Calculated properties

F on C's site at the Si core of the basal 90° Shockley partial in SiC (P63mc) (4H polytype, Burgers vector 1/3⟨1-100⟩, line along ⟨11-20⟩, glide plane (0001), core structure: glide set, with the double-period reconstruction, one defect per 12.3 Å of line) was studied in r2SCAN meta-GGA, where its dNN(F) at the dislocation core, q = +1 equals 1.71 Å, its net atomic charge of F at the dislocation core from Löwdin population analysis, charge state +1 equals -0.44 e, its lowest-energy site to core center distance (q = +1) equals 0.7 Å and its excess Voronoi cell volume in the defect-free core at its preferred segregation site (charge state +1) equals 2.7 %. Within DFT (PBEsol), interstitial F atom at a prismatic edge dislocation with b = 1/3⟨11-20⟩ in elemental ruthenium (Ru) (#194) (b = 1/3⟨11-20⟩, ξ ∥ [0001], gliding on (1-100), periodic images of the defect 8.5 Å apart along the line) is found to have a distance between F and its closest neighboring atom at the core of 2.06 Å, a q_Löwdin(F) at the dislocation core of -0.45 e, a separation between the most favourable binding site and the centre of the dislocation core of 2.2 Å and a ΔV/V (Voronoi) of its most favorable site in the clean core of 10.7 %.